{"compound": "CeZr₇O₁₆", "space_group": "No. 119", "method": "DFT (r2SCAN)", "shear modulus [GPa]": 69, "Young's modulus [GPa]": 183}
{"compound": "PtSi₂As₂", "space_group": "No. 14", "method": "DFT (r2SCAN)", "shear modulus [GPa]": 69, "Young's modulus [GPa]": 173}
{"compound": "LiAl₃Si₆", "space_group": "No. 51", "method": "DFT (r2SCAN)", "shear modulus [GPa]": 51, "Young's modulus [GPa]": 127}
{"compound": "Fe₃Zn", "space_group": "No. 225", "method": "DFT (r2SCAN)", "shear modulus [GPa]": 52, "Young's modulus [GPa]": 142}